First-principles data

[GGA-PBEsol] (101) surface of α-cristobalite SiO2 with 4.9 Q³ silanols/nm², band of the O-H stretch of weakly hydrogen-bonded OH bonded to Si (the higher in wavenumber of 2 such; one mode per cell) at the reacting site before the step O-HfI3* + H → O-HfI2* + HI (earlier: HfI4 binds at O-H and loses I as HI), cell area 1.6 nm²: average length of the stretching bonds = 0.983 Å